Computed values

compound  space group  case  theory  remark  ionization energy [eV]  observed
rhombohedral cesium potassium bromide (CsKBr2)  R-3m  (11-20) surface plane, 7.5 Å thin film  SCAN  -  5.51  -
θ-Al2O3  C2/m  (100) surface, 17.4 Å film  PBEsol  -  6.83  -
molybdenum disulfide  -  substitutional Sb on the S site (Sb_S) in a sheet, Sb doping level: 4.17%  HSE03  doubtful: the k-mesh, or the interpolation on it, may be too coarse  5.76  -
hafnium tin sulfide (Hf2SnS6)  -  neutral Sn antisite on the S site (Sn_S) (next to 2 Hf and 1 Sn) in a sheet, supercell size: 27 atoms  WC  doubtful: the k-points may have missed a band edge, or a crossing of bands  5.55  -
monoclinic Sn2Ge3SeTe4  Cm  (010) surface plane, 6.3 Å thin film  r2SCAN  doubtful: the k-mesh, or the interpolation on it, may be too coarse  4.71  -
zinc-blende AlAs  F-43m  (110) surface, 16.2 Å film  HSE06  -  5.80  AlAs (F-43m): ionisation energy 6 eV
tetragonal SnSiO4  P-421m  (100) surface plane, 4.5 Å thin film  PBE  -  7.92  -
Sb4AsTe4Br  -  sheet  r2SCAN  doubtful  5.40  -
tetragonal zirconia  P42/nmc  (101) surface plane, 5.9 Å thin film  PBEsol  -  6.66  -
gray arsenic  R-3m  sheet, 1-layer  r2SCAN+D3(BJ)  -  5.68  -
monoclinic magnesium cadmium zinc oxide (Mg2CdZnO4)  Cm  (010) surface plane, 8.4 Å thin film  WC  -  5.46  -
monoclinic Sb4Se3Te3  Cm  sheet, 1-layer  LDA  doubtful  5.71  -